Calculated properties

We ran AM05 on rhombohedral Zr₄C₃N in R3̄m (+0.8% (101̄0) biaxial strain) and found that its mean density of states in a window of roughly ±0.2 eV centred on E_F is 0.169 states/eV per atom.